{"compound": "Sb2TeS2(301)", "space_group": "#62", "method": "r²SCAN+D4", "surface energy [J/m2]": 0.2}
{"compound": "Ta8CN7(100)", "space_group": "#225", "method": "r²SCAN", "surface energy [J/m2]": 1.2}